Q: What does r2SCAN meta-GGA give for substitutional C on the N site at a pure-edge threading dislocation (b = a) in hexagonal AlN (P63mc) (Burgers vector 1/3⟨11-20⟩, line along [0001], glide plane (1-100), core structure: 4 ring, one defect per 10.0 Å of line)?
A: The nearest-neighbor distance of C at the dislocation core, charge state -1 is 2.08 Å, the Löwdin Q(C), core site, charge state -1 is -1.06 e, the distance r from the core center, most stable site, charge state -1 is 0.3 Å and the percentage excess in Voronoi volume, in the pristine core, at its preferred site in charge state -1 is 16.3 %.